Zn4STe3 (R3m), neutral Zn-on-Te antisite (site 3 of 3), 32-atom cell, from the pure elements / HSE06 (remark: doubtful: it includes the strain energy of another functional's geometry) / defect formation energy 3.97 eV
Hf3ZrSe6Te2 (Cm) / rVV10 / density of states within about 0.4 eV of the Fermi level 0.192 states/eV per atom